PBEsol run on CrVO4-type indium phosphate, substitutional Pb on the In site (Pb_In), substituted fraction x = 1/8 finished: computed largest spacing between adjacent energy levels near the Fermi level = 1.765 eV, computed energy separation between the highest filled and lowest empty states = 0.000 eV [lab value: undoped InPO4 (orthorhombic, Cmcm): band gap = 4.5 eV]